Computed values

Crystal  Symmetry  Case  Theory  Remark  Surface energy [J m-2]
CeNiZn(10-11)  P-62m, hexagonal  -  r2SCAN meta-GGA  -  1.26
ThIr2Si2  I4/mmm  (105) surface  r2SCAN meta-GGA  -  1.76
Au2Ga2TeS3(001)  C2, monoclinic  -  r2SCAN meta-GGA  -  0.11
BaGaF5  P212121  (001) surface  r2SCAN meta-GGA  -  0.37
Pd2AuHg  Fm-3m  (211) surface  RPBE  -  0.76
ScCuIn2(116)  I4/mmm, tetragonal  -  r²SCAN+rVV10  -  1.30
CdSnBr4(51-1)  C2/m, monoclinic  -  r²SCAN+rVV10  perhaps lowered by a distortion  0.19
Sc3AgN(110)  Pm-3m, cubic  -  r2SCAN meta-GGA  -  1.63